DFT results

Compound	Functional	Remark	Result
trigonal tin diselenide (0001)/orthorhombic potassium cuprate(III) (010)	r²SCAN+rVV10	-	work of separation W<sub>sep</sub> 0.258 J/m²; minimum atom–atom distance between film and substrate 3.22 Å; interface dipole Δ 2.50 eV
bct indium(001)/orthorhombic V<sub>3</sub>B<sub>4</sub>(001), lattice match 2	r²SCAN+rVV10	-	work of separation W<sub>sep</sub> 3.25 J/m²; minimum atom–atom distance between film and substrate 2.67 Å; ΔΦ (In relative to V<sub>3</sub>B<sub>4</sub>) 0.0350 eV
trigonal lanthanum oxyselenide (0001)/cubic hafnium oxide (110), lattice match 2	r²SCAN+rVV10	-	work of separation W<sub>sep</sub> 2.09 J/m²; minimum atom–atom distance between film and substrate 2.08 Å; interface dipole Δ -0.613 eV
hexagonal molybdenum phosphide (10-10)/C11b TaNi<sub>2</sub>(112)	r²SCAN+rVV10	-	work of separation W<sub>sep</sub> 4.19 J/m²; minimum atom–atom distance between film and substrate 2.15 Å; ΔΦ (MoP relative to TaNi<sub>2</sub>) 1.53 eV
hexagonal vanadium aluminum carbide (0001)/ε-ZnO<sub>2</sub>H<sub>2</sub>(001)	r²SCAN+rVV10	this method failed a lab check: work of separation	work of separation W<sub>sep</sub> 2.57 J/m²
P4/mmm MnIr(101) on P63/mmc Zn(0001)	r²SCAN+rVV10	-	work of separation W<sub>sep</sub> 3.33 J/m²; minimum atom–atom distance between film and substrate 2.63 Å; ΔΦ (MnIr relative to Zn) 0.877 eV
hexagonal Al<sub>5</sub>C<sub>3</sub>N(0001)/cubic gallium arsenide (110)	r²SCAN+rVV10	-	work of separation W<sub>sep</sub> 0.404 J/m²; minimum atom–atom distance between film and substrate 2.16 Å; interface dipole Δ -0.662 eV
sillenite-type bismuth silicon oxide (110)/half-Heusler NdPdBi(110)	r²SCAN+rVV10	-	work of separation W<sub>sep</sub> 1.65 J/m²; minimum atom–atom distance between film and substrate 2.25 Å; interface dipole Δ -0.257 eV